1. V6Hg2N [P4/mmm]: r2SCAN calculated band gap 0.00 eV